Computed values

PdP3 in Im-3 was studied in r2SCAN meta-GGA, where its lightness (L*) equals 79, its a* value equals -4, its colour coordinate b* equals 4 and its colour coordinate C* (CIELAB) equals 6. Within r2SCAN+rVV10, monoclinic Ba₂GeNSn in P2₁/m, monoclinic is found to have an energy width ΔE of the hyperbolic window of 0.37 eV and a ⟨ε_2^inter⟩ (800–2500 nm) of 5.9. tetragonal AuMg₂SrZn in I4mm, tetragonal was studied in r2SCAN meta-GGA, where its small-sphere absorption in water over the 400–700 nm range equals 25 μm²/μm³ and its small-sphere absorption in water over the 700–1350 nm range equals 4.0 μm²/μm³. Within r2SCAN meta-GGA, orthorhombic Nb₅Ta₆W in Immm, orthorhombic is found to have a stiffness matrix element C11 of 267 GPa, a stiffness matrix element C12 of 156 GPa, a stiffness matrix element C13 of 171 GPa, a stiffness matrix element C22 of 281 GPa, a stiffness matrix element C23 of 156 GPa and a stiffness matrix element C33 of 266 GPa. Sn2Se2S in Immm was studied in r2SCAN+rVV10, where its calculated energy gap equals 0.00 eV. orthorhombic LaMg₄Pd in Pmma, orthorhombic was studied in r2SCAN meta-GGA, where its K_0 equals 48 GPa. cubic GaMg₃Pt₂ in Fd-3m, cubic was studied in r2SCAN meta-GGA, where its shear modulus equals 49.2 GPa, its modulus of elasticity equals 128 GPa, its Poisson ratio equals 0.30, its density equals 8.53 g/cm3, its bulk modulus equals 106 GPa and its universal anisotropy factor A_U equals 0.05. Within r2SCAN+rVV10 shifted to the HSE06 gap, orthorhombic BiCl₂F in Immm, orthorhombic is found to have a RI at 589 nm (along a) of 2.29, a refractive index along the b axis at 589 nm of 1.86 and a refractive index n_c at 589 nm of 2.14. orthorhombic BiGe₄Te₅ in Immm, orthorhombic was studied in r2SCAN+rVV10, where its Ge 4p electron count per atom (filled states) equals 2.2, its Te 5s electron count per atom (filled states) equals 1.8, its E_F-referenced center of mass of the occupied Te 5s partial DOS equals -11.89 eV, its Te 5p electron count per atom (filled states) equals 4.1 and its E_F-referenced center of mass of the occupied Te 5p partial DOS equals -3.53 eV. Within r2SCAN meta-GGA, tetragonal Ag₂Mg₆Y in P4/mmm, tetragonal is found to have an imaginary part of the interband dielectric function at 0.5 eV of 83, an imaginary part of the interband dielectric function at 0.75 eV of 34, an imaginary part of the interband dielectric function at 1 eV of 24, an imaginary part of the interband dielectric function at 1.25 eV of 30, an imaginary part of the interband dielectric function at 1.5 eV of 30 and an imaginary part of the interband dielectric function at 2 eV of 19. Within r2SCAN meta-GGA, orthorhombic CoIr₃ in Pmm2, orthorhombic is found to have a stiffness matrix element C44 of 105 GPa, a stiffness matrix element C55 of 157 GPa and a stiffness matrix element C66 of 138 GPa. Within r2SCAN meta-GGA, SrAlO(BO3) in Pccn is found to have a Pugh's ratio B/G of 2.42, a P-wave velocity V_P of 5.63 km s⁻¹, a shear-wave speed c_s of 2.91 km s⁻¹, a Debye-averaged speed of sound of 3.26 km s⁻¹, a Debye temperature θ_D of 405 K and a minimum lattice thermal conductivity of 1.1 W m⁻¹ K⁻¹. Within r2SCAN meta-GGA, orthorhombic C₂Ge₂La₅ in Pbam, orthorhombic is found to have a reflectivity for light of wavelength 450 nm of 48 %, a reflectivity for light of wavelength 550 nm of 50 %, a reflectivity for light of wavelength 633 nm of 49 % and a reflectivity for light of wavelength 650 nm of 49 %. Within r2SCAN meta-GGA, orthorhombic FeNi₄Pt in Cmmm, orthorhombic is found to have an imaginary part of the interband dielectric function at 0.5 eV of 70, an imaginary part of the interband dielectric function at 0.75 eV of 46, an imaginary part of the interband dielectric function at 1 eV of 41, an imaginary part of the interband dielectric function at 1.25 eV of 39, an imaginary part of the interband dielectric function at 1.5 eV of 35 and an imaginary part of the interband dielectric function at 2 eV of 28. Within r2SCAN+rVV10, monoclinic PaRb₂Se₄Sr in P2/m, monoclinic is found to have an effective mass of electrons along the crystallographic b axis of 2.8 m_0 and a conduction-band effective mass 15° off the bc-plane normal of 21 m_0. Within r2SCAN meta-GGA, orthorhombic K₄O₉Si₃Sr in Ama2, orthorhombic is found to have a hole mass along the a-axis of 20 m_0.